amorphous SiO2 with 4.1 OH/nm², reaction O-[C3H9Si]* + MoCl5 → O-MoCl4* + [C3H9Si]Cl at a full inhibitor layer of (dimethylamino)trimethylsilane (bound by SiMe3(NMe2) + H* → SiC3H9* + C2H7N; 2.8 per nm²), 1.45 nm² slab cell, gas phase at 10 Pa by transition-state theory on r2SCAN+rVV10 (remark: not checked against measurements; one patch of a glass that a learned potential made; the slab has a lower form; with estimated vibrations) => Arrhenius activation energy of the reaction from the adsorbed state (400 °C) 1.65 eV, log10 of the prefactor of the reaction from the adsorbed state in s⁻¹ (400 °C) 12.2, log10 of the rate constant of the reaction from the adsorbed state in s⁻¹ (400 °C) -0.2, log10 of the reverse rate constant in s⁻¹ (400 °C) 3.2, log10 of the reaction probability per collision (400 °C) -13.6
clean Cu(111), reaction RuO4 → RuO3* + O* at a full inhibitor layer of 1,3-dimethylimidazol-2-ylidene (bound by IMe → C5H7N2* + ½ H2; 3.4 per nm²), less one molecule per cell,, 1.48 nm² slab cell, gas phase at 10 Pa by transition-state theory on optB88-vdW//r2SCAN+rVV10 (remark: not checked against measurements; the inhibitors move aside, over an unknown barrier; with estimated vibrations) => Arrhenius activation energy of the reaction from the adsorbed state (250 °C) 0.67 eV, log10 of the rate constant of the reaction from the adsorbed state in s⁻¹ (250 °C) 6.7, log10 of the reverse rate constant in s⁻¹ (250 °C) 10.6, log10 of the forward rate per site in s⁻¹, ignoring the reverse reaction (250 °C) 4.3
amorphous Si3N4 with 4.3 NH2 and 4.3 NH per nm², reaction N-H* + SiH3(NSi2H6) → N-SiH2(NSi2H6)* + H2, 1.16 nm² cell, gas at 10 Pa by transition-state theory on optB88-vdW//r2SCAN+rVV10 (remark: r2SCAN+rVV10 missed its lab check on sticking probabilities; a lower path may exist; an unconfirmed saddle; its edge-sharing tetrahedra may be unusually reactive; one patch of a glass that a learned potential made; the slab has a lower form; with estimated vibrations) => Arrhenius activation energy of the reaction from the adsorbed state (250 °C) 1.01 eV, log10 of the rate constant of the reaction from the adsorbed state in s⁻¹ (250 °C) 2.3, log10 of the reverse rate constant in s⁻¹ (250 °C) -3.5, log10 of the reaction probability per collision (250 °C) -8.4
H-capped silicon (100)-(2×1) surface, one H on each atom of the dimers, reaction [C4H9O3P]H* + Ru(EtCp)2 → [C4H9O3P]Ru(EtCp)* + EtCpH (Ru(EtCp)2 = bis(ethylcyclopentadienyl)ruthenium) at a full inhibitor layer of butylphosphonic acid (bound by BuPO3H2 + H* → PC4H10O3* + H2; 5.1 per nm²), less one molecule per cell,, 1.18 nm² slab cell, gas phase at 10 Pa by transition-state theory on rev-vdW-DF2//r2SCAN+rVV10 (remark: not checked against measurements; a higher saddle may lie on the way; with estimated vibrations) => Arrhenius activation energy of the reaction from the adsorbed state (250 °C) 4.08 eV, log10 of the rate constant of the reaction from the adsorbed state in s⁻¹ (250 °C) -28.3, log10 of the reverse rate constant in s⁻¹ (250 °C) -1.3, log10 of the reaction probability per collision (250 °C) -41.1
clean Ru(0001), reaction [C4H6O]H* + RuO4 → [C4H6O]ORuO2(OH)* at a full inhibitor layer of butanal (bound by butanal → C4H7O* + ½ H2; 3.8 per nm²), 1.57 nm² slab cell, gas phase at 10 Pa by transition-state theory on r2SCAN+rVV10 (remark: not checked against measurements; its electronic state is in doubt; the adsorbed precursor is ionized, so this holds only at about one per cell; with estimated vibrations) => Arrhenius activation energy of the reaction from the adsorbed state (250 °C) 0.46 eV, log10 of the prefactor of the reaction from the adsorbed state in s⁻¹ (250 °C) 11.4, log10 of the rate constant of the reaction from the adsorbed state in s⁻¹ (250 °C) 6.9
amorphous WO3 slab with a surface OH density of 4.1 per nm², modeling the native oxide on tungsten, reaction O-H* + Ru(dmpd)2 → O-Ru(dmpd)* + Hdmpd (Ru(dmpd)2 = bis(2,4-dimethylpentadienyl)ruthenium), 1.46 nm² slab cell, gas phase at 10 Pa by transition-state theory on r2SCAN+rVV10 (remark: this method missed its lab check on sticking probabilities; a lower path may exist; one patch of a glass that a learned potential made; the saddle may be that of another motion) => Arrhenius activation energy of the reaction from the adsorbed state (250 °C) 0.25 eV, log10 of the prefactor of the reaction from the adsorbed state in s⁻¹ (250 °C) 13.1, log10 of the rate constant of the reaction from the adsorbed state in s⁻¹ (250 °C) 10.7, log10 of the reverse rate constant in s⁻¹ (250 °C) 9.7, log10 of the reaction probability per collision (250 °C) 0.0
clean W(110), reaction HfCpCl3 → Hf(C5H5)Cl2* + Cl* (HfCpCl3 = trichloro(cyclopentadienyl)hafnium) at a full inhibitor layer of acetylacetone (enol) (bound by Hacac → C5H7O2* + ½ H2; 2.7 per nm²), less one molecule per cell,, 1.48 nm² slab cell, gas phase at 10 Pa by transition-state theory on r2SCAN+rVV10 (remark: not checked against measurements; with estimated vibrations) => Arrhenius activation energy of the reaction from the adsorbed state (250 °C) 0.39 eV, log10 of the prefactor of the reaction from the adsorbed state in s⁻¹ (250 °C) 13.1, log10 of the rate constant of the reaction from the adsorbed state in s⁻¹ (250 °C) 9.4, log10 of the reverse rate constant in s⁻¹ (250 °C) 11.1, log10 of the forward rate per site in s⁻¹, ignoring the reverse reaction (250 °C) 4.1
amorphous HfO2 with 6.7 OH/nm², reaction O-H* + SiMe3(OMe) → O-SiMe3* + MeOH (SiMe3(OMe) = methoxytrimethylsilane), 1.19 nm² slab cell, gas phase at 10 Pa by transition-state theory on r2SCAN+rVV10 (remark: this method missed its lab check on sticking probabilities; one patch of a glass that a learned potential made) => Arrhenius activation energy of the reaction from the adsorbed state (250 °C) 1.03 eV, log10 of the prefactor of the reaction from the adsorbed state in s⁻¹ (250 °C) 11.8, log10 of the rate constant of the reaction from the adsorbed state in s⁻¹ (250 °C) 1.9, log10 of the reverse rate constant in s⁻¹ (250 °C) 3.6, log10 of the reaction probability per collision (250 °C) -5.7
amorphous Al2O3 with 7.2 OH/nm², reaction O-H* + MoO2Cl2 → O-MoO2Cl* + HCl at a full inhibitor layer of dichlorodimethylsilane (bound by SiMe2Cl2 + H* → SiC2H6Cl* + HCl; 3.6 per nm²), less one molecule per cell,, 1.11 nm² slab cell, gas phase at 10 Pa by transition-state theory on optB88-vdW//r2SCAN+rVV10 (remark: not checked against measurements; one patch of a glass that a learned potential made; the slab has a lower form; with estimated vibrations) => Arrhenius activation energy of the reaction from the adsorbed state (400 °C) 1.25 eV, log10 of the rate constant of the reaction from the adsorbed state in s⁻¹ (400 °C) 2.1, log10 of the reverse rate constant in s⁻¹ (400 °C) 10.7, log10 of the reaction probability per collision (400 °C) -9.5
bare TiN(100), reaction APTES → Si(OEt)2(C3H8N)* + OEt* (APTES = (3-aminopropyl)triethoxysilane), 1.16 nm² cell, gas at 10 Pa by transition-state theory on r2SCAN+rVV10 (remark: this method missed its lab check on sticking probabilities; crowded by its periodic images) => Arrhenius activation energy of the reaction from the adsorbed state (250 °C) 0.86 eV, log10 of the prefactor of the reaction from the adsorbed state in s⁻¹ (250 °C) 14.6, log10 of the rate constant of the reaction from the adsorbed state in s⁻¹ (250 °C) 6.3, log10 of the forward rate per site in s⁻¹, ignoring the reverse reaction (250 °C) 4.2
clean Mo(110), reaction MoO2Cl2 → MoOCl2* + O* at a full inhibitor layer of acetylacetone (enol) (bound by Hacac → C5H7O2* + ½ H2; 3.3 per nm²), 1.54 nm² slab cell, gas phase at 10 Pa by transition-state theory on r2SCAN+rVV10 (remark: not checked against measurements; from a constrained structure, not a true saddle; the adsorbed precursor is ionized, so this holds only at about one per cell; the inhibitors move aside, over an unknown barrier; the top may be a constrained point on the way into the layer; with estimated vibrations) => Arrhenius activation energy of the reaction from the adsorbed state (400 °C) 0.33 eV, log10 of the prefactor of the reaction from the adsorbed state in s⁻¹ (400 °C) 11.8, log10 of the rate constant of the reaction from the adsorbed state in s⁻¹ (400 °C) 9.4, log10 of the forward rate per site in s⁻¹, ignoring the reverse reaction (400 °C) 2.0